According to r²SCAN+U, Fe2La2O7Ra (I4/mmm) has a ΔH_f of -2.84 eV per atom.